Calculated properties

DFT (LDA) run on ordered PtS0.5Se1.5 (#156) (remark: doubtful: it relaxed to a cell whose proportions differ from the given one's by over 8%) finished: density of electronic states g(E) within roughly 0.4 eV on either side of the Fermi level = 0.267 states/eV per atom